First-principles data

| Formula | Symmetry | Case | Theory | Remark | Result |
|---|---|---|---|---|---|
| aqueous cleavage of the Ge-Ge bond of Ge(OGeH3)(GeH3)2-GeH3 (a cluster model of germanium under its native oxide) by HF | - | 1 M etchant, +3 explicit H2O, direct reaction, no adduct formed | ωB97M-V/SMD//B3LYP-D4 | this method missed its lab check | Eel(reactant complex) − Eel(separated reactants) -39.4 kJ mol⁻¹; electronic energy of the first transition state relative to the separated reactants (Ge-F forms, Ge-Ge breaks and H transfer) 80.4 kJ/mol; ΔE_elec of the intermediate (bond ruptured, new substituent on the central atom) relative to infinitely separated reactants 68.8 kJ mol⁻¹; TS2 electronic energy (H transfer, vs. free reactants) 75.2 kJ mol⁻¹; E_elec(PC) rel. to isolated reactants -43.4 kJ mol⁻¹ |
| 4H-SiC | P63mc | C on Si's site next to P on Si's site, 4H polytype, charge -1, C1 symmetry, local vibrational mode: the only one found about its light atoms, mainly a stretch of C-P | PBEsol at r2SCAN's lattice | further local modes may be missing; may lie within the host's longitudinal optical band | harmonic wavenumber ν̃ 992 1/cm |
| zinc-blende GaAs | F-43m | B on Ga's site next to Mg on Ga's site, charge -1 | r2SCAN | such values missed their lab check; one k-point can split like atoms by about 0.3 eV | As 3d binding energy shift relative to defect-free bulk in the initial-state approximation (single atom 1.3 Å from the defect centre) -0.52 eV; ΔEB(As 3d) relative to the perfect crystal (initial state, mean of 2 atoms 2.9 Å from the defect centre) 0.03 eV; ΔEB(As 3d) relative to the perfect crystal (initial state, mean of 2 atoms 3.3 Å from the defect centre) -0.76 eV; As 3d binding energy shift relative to defect-free bulk in the initial-state approximation (single atom 4.0 Å from the defect centre) 0.04 eV; As 3d binding energy shift relative to defect-free bulk in the initial-state approximation (single atom 4.3 Å from the defect centre) -0.72 eV |
| reaction Ni(CH2CHCH2)(Cp)* → Ni(CH2CHCH)(Cp)* + H* on Si-terminated NiSi2(111) precovered with 2.6 N(CH3)2 per nm² | - | 1.15 nm² of surface per periodic cell | optB88-vdW//rev-vdW-DF2 | the same calculation in rev-vdW-DF2 missed its lab check on clean surfaces' barriers; it binds differently on the clean surface | TS energy shift, covered minus clean surface, gas-referenced 0.47 eV |
| wet-etch step in which aqueous OH⁻ breaks the Zr-O bond of the ZrO2 cluster model Zr(OH)F2-OZr(OH)3 | - | explicit solvation by 3 extra waters, 1 molar etchant, hydrolytic mechanism | ωB97M-V/C-PCM//B3LYP-D4 | this method missed its lab check; includes the metal's uptake of water; the metal may hold too few waters; forms with a further bridge, which can be much lower, were left out | free energy of the pre-reaction complex with respect to the isolated reactants at 25 °C -221.0 kJ mol⁻¹; ΔGTS relative to the free reactants for Zr–O bond scission at 25 °C -148.3 kJ mol⁻¹; G_rel of the product complex (25 °C, reference: infinitely separated reactants) -170.3 kJ mol⁻¹ |
| layered hexagonal phase of GaN containing calcium at 8.33% and zirconium at 8.33% of the cation sites, constrained to stay flat | - | pinned to the wurtzite polymorph's (0001) surface mesh, biaxial in-plane strain of +2%, cation disorder from a single Ga40Ca4Zr4N48 SQS | HSE06 on r2SCAN+rVV10 geometries | not checked against measurements | ΔE relative to the wurtzite film 352.6 meV per formula unit |
| gaseous TaF5(NCMe) | - | name: (acetonitrile)pentafluorotantalum | binary-encounter-Bethe (BEB) theory on G0W0 levels//ωB97X-D3(BJ) | not checked against measurements | peak value of the total electron ionisation cross-section Q_ion 15.7 Å²; energy of the electron-impact ionisation cross-section maximum 104 eV |
| diamond (C) | - | arsenic-vacancy complex (As(C)–V(C)), overall spin moment 1 μB when the defect charge is 0, 0 μB when it is -1 | HSE06 | - | (0/−1) thermodynamic transition level above the valence band edge 1.34 eV; (0/−1) thermodynamic transition level below the conduction band edge 3.95 eV |
| hexagonal La2O3 | P-3m1 | Sb on La's site, charge +1, spin 1/2, about C3v symmetry | r2SCAN on HSE06 geometries | this charge is never the stable one | net spin magnetization summed over all La sites 0.03 electrons; net spin magnetization summed over all O sites 0.61 electrons; net spin magnetization summed over all Sb sites 0.36 electrons |
| α-quartz SiO2(0001) slab with 9.7 F per nm² and 4.2 adsorbed HF per nm² | - | simulation cell with a 1.44 nm² cross-section parallel to the surface | r2SCAN+rVV10 | a rebuilt layer, which a real surface needn't reach | shift of the vacuum level from the unmodified surface, relative to the potential deep in the slab 0.06 eV |
| Cl at the Ru(0001)/N-terminated WC-type TaN(0001) coincidence interface | - | interfacial solute density of one atom per 1.01 nm², 16:13 surface cells in coincidence at 13.9°, TaN side strained by 2.2% and 2.2% | RPBE | not checked against measurements; an idealized interface, with no sites tried inside the TaN | energy change on moving the solute from a substitutional site in bulk Ru to the most stable segregation site -2.18 eV |
| amorphous In-Ga-Zn-O (In:Ga:Zn = 5:1:6) | - | In atom (bonded to 5 O at 2.05 to 2.17 Å), defect-free quenched configuration #5 | r2SCAN with semicore states | such values missed their lab check, which had only other elements; a learned potential made the glass | nuclear quadrupole interaction constant C_Q(¹¹⁵In) 239 MHz |